Within r²SCAN+rVV10+SOC, the (110) surface of ScPtAgZn (space group F-43m) (11.3 Å film) is found to have a density of states within about 0.2 eV of the Fermi level of 0.427 states/eV per atom.
Within HSE06, the (10-11) Ir4Ni surface (space group R-3m) (9.3 Å film) is found to have a density of states within about 0.2 eV of the Fermi level of 0.868 states/eV per atom.
Within PBEsol, the (110) surface of TiRh5Ga4 (space group P4/mmm) (6.2 Å film) is found to have a density of states within about 0.2 eV of the Fermi level of 0.625 states/eV per atom.
The (100) surface of CaMg2Cu4 (space group I4/mcm) (7.7 Å film) was studied in HISS (remark: doubtful), where its density of states within about 0.2 eV of the Fermi level equals 0.265 states/eV per atom.
Within PBEsol, CoPtNi3Al3 (space group P4mm) is found to have a density of states within about 0.2 eV of the Fermi level of 0.595 states/eV per atom, a shear modulus (Hill average) of 72.60 GPa, a Young's modulus (Hill average) of 194.1 GPa, an elastic constant C11 of 246.5 GPa, an elastic constant C12 of 162.1 GPa and an elastic constant C13 of 186.1 GPa.
A (110)-oriented film of ordered SrMg0.5Zn0.5 (about 14 Å thick (on the ordered crystal's own axes)) was studied in r²SCAN, where its density of states within about 0.2 eV of the Fermi level equals 0.814 states/eV per atom.
Within SG4, Y3Co2Sn3 (space group C2/m) is found to have a density of states within about 0.2 eV of the Fermi level of 0.664 states/eV per atom.
the (10-10) Ni2Cu7 surface (space group P-31m) (15.0 Å film) was studied in PBEsol, where its density of states within about 0.2 eV of the Fermi level equals 0.572 states/eV per atom.
Within HSE06, BaSrPdAl (space group R3m) is found to have a density of states within about 0.2 eV of the Fermi level of 0.798 states/eV per atom and a mean Fermi velocity of 3.910 10⁵ m/s.
Within SCAN+rVV10, the (110) RuIr4 surface (space group I4/m) (8.5 Å film) is found to have a density of states within about 0.2 eV of the Fermi level of 1.132 states/eV per atom.
the (100) TaNb2C3 surface (space group P4/nmm) (4.7 Å film) was studied in PBEsol, where its density of states within about 0.2 eV of the Fermi level equals 0.637 states/eV per atom.
the (100) FeIr2Ni surface (space group I-4m2) (7.3 Å film) was studied in PBEsol, where its density of states within about 0.2 eV of the Fermi level equals 1.235 states/eV per atom, its spin polarisation near the Fermi level equals -12.74 % and its largest spin moment on one atom equals 2.950 μB.
Within HSE06, the (001) Hf2RuAu6 surface (space group C2/m) (6.2 Å film) is found to have a density of states within about 0.2 eV of the Fermi level of 0.494 states/eV per atom.
Within PBEsol, the (110) Mn4CuAl5 surface (space group P4/mmm) (5.8 Å film) is found to have a density of states within about 0.2 eV of the Fermi level of 0.808 states/eV per atom, a spin polarisation near the Fermi level of -15.12 % and a largest spin moment on one atom of 3.007 μB.
Within HSE03, the (110) Ti3Ru surface (space group P4/mmm) (4.3 Å film) is found to have a density of states within about 0.2 eV of the Fermi level of 0.921 states/eV per atom.
A sheet of ZrMo2Se4Te2 (space group Cm) (2 layers) was studied in r²SCAN, where its density of states within about 0.2 eV of the Fermi level equals 0.421 states/eV per atom.
The (110) surface of HfPd2Au (space group P4/mmm) (7.3 Å film) was studied in r²SCAN, where its density of states within about 0.2 eV of the Fermi level equals 0.412 states/eV per atom.
the (100) V2MoB4 surface (space group Immm) (7.5 Å film) was studied in HSE06, where its density of states within about 0.2 eV of the Fermi level equals 0.330 states/eV per atom.
The (110) surface of TaNbCrFe (space group P4mm) (4.3 Å film) was studied in HISS, where its density of states within about 0.2 eV of the Fermi level equals 0.579 states/eV per atom, its spin polarisation near the Fermi level equals -17.22 % and its largest spin moment on one atom equals 3.283 μB.
Within r²SCAN, the (10-10) surface of La3Rh2PtSn3 (space group P-62m) (12.9 Å film) is found to have a density of states within about 0.2 eV of the Fermi level of 0.522 states/eV per atom.
A (010)-oriented film of MgTiAu4 (about 9 Å thick ({001} on the underlying tetragonal axes)) was studied in vdW-DF3-opt2, where its density of states within about 0.2 eV of the Fermi level equals 0.831 states/eV per atom.
the (010) Ag2CuZn3 surface (space group Cmmm) (12.6 Å film) was studied in r²SCAN, where its density of states within about 0.2 eV of the Fermi level equals 0.260 states/eV per atom.
Within PBEsol, the (110) TiMoAl4 surface (space group Imma) (8.2 Å film) is found to have a density of states within about 0.2 eV of the Fermi level of 0.774 states/eV per atom and a largest spin moment on one atom of 0.000 μB.
Within PBEsol, the (001) rock-salt GdP surface (11.3 Å film) is found to have a density of states within about 0.2 eV of the Fermi level of 0.087 states/eV per atom and a largest spin moment on one atom of 6.803 μB.
The (110) surface of Nb5Pd4Au (space group P4/mmm) (7.9 Å film) was studied in r²SCAN+SOC, where its density of states within about 0.2 eV of the Fermi level equals 0.937 states/eV per atom.
Within r²SCAN, CsCl-type LiTl is found to have a density of states within about 0.2 eV of the Fermi level of 0.326 states/eV per atom and a mean Fermi velocity of 13.75 10⁵ m/s.
Within r²SCAN+rVV10, Ti5Ni3 (space group P4/mmm) is found to have a density of states within about 0.2 eV of the Fermi level of 0.960 states/eV per atom.
Within WC, the (100) Hf3ZnGa3 surface (space group C2/m) (9.5 Å film) is found to have a density of states within about 0.2 eV of the Fermi level of 0.618 states/eV per atom.
Within HSE12s, CoNiZnGe (space group F-43m) is found to have a density of states within about 0.2 eV of the Fermi level of 0.212 states/eV per atom, a spin polarisation near the Fermi level of -4.90 % and a largest spin moment on one atom of 1.847 μB.
Within HSE06, the (10-10) AgGa3Al surface (space group P6_3mc) (5.1 Å film) (remark: doubtful) is found to have a density of states within about 0.2 eV of the Fermi level of 0.309 states/eV per atom.
the (010) SrPtCuAl5 surface (space group Imm2) (14.6 Å film) was studied in HSE06, where its density of states within about 0.2 eV of the Fermi level equals 0.252 states/eV per atom.
Within v2-sregTM, the (100) CaMnFeSi2 surface (space group I-4m2) (7.7 Å film) is found to have a density of states within about 0.2 eV of the Fermi level of 0.574 states/eV per atom and a largest spin moment on one atom of 3.200 μB.